1. bare Ta(110) surface, surface Ta atom (bonded to 10 Ta, and to 3 C and Ru of the adsorbate; 0.1 Å above the adsorbate-free surface's top heavy atom) beside reacted Ru(EtCp)2 (split into C14H17Ru (on Ta) and H (on Ta)), surface coverage 0.81 nm⁻²: r2SCAN ΔSCF on r2SCAN+rVV10 geometries (remark: its lab check passed, but had no case like this; other products may be lower) BE(Ta 4f7/2) relative to the Fermi edge with single-line experimental calibration 22.25 eV, Ta 4f7/2 binding energy shift relative to the substrate peak 0.68 eV, initial-state part of BE(Ta 4f7/2) − BE(substrate Ta 4f7/2) 0.70 eV, Ta 4f7/2 core-level shift from the substrate line (final-state part only) -0.02 eV